Computed values

According to a mean-field microkinetic model on rev-vdW-DF2 (worse than guessing on published processes), thermal ALD-Ir on Ir(111) (precursor Ir(MeCp)(cod), first reactant O2, second reactant NH3) (doses: 10 Pa for 2 s then 100 Pa for 10 s then 100 Pa for 10 s, with 5 s purges, cod: 1,5-cyclooctadiene) (remark: this model missed its lab check; the model has no sink for the precursor's carbon, so any that stays limits growth; etching; that may be false, as this functional puts deposition too far uphill; the outcome rests on a by-product's vapour pressure, which is very unsure; etching may be this functional's error) has a net growth per cycle (GPC) of Ir at 400 °C of -5.6 atoms/nm².